{"formula": "orthorhombic dicalcium cuprate", "sg": "#71", "case": "-1% biaxial strain in the (100) plane", "xc": "DFT (r2SCAN)", "distance from Ca to its farthest first-shell neighbor [Å]": 2.488, "strain perpendicular to the (100) plane [%]": 0.486}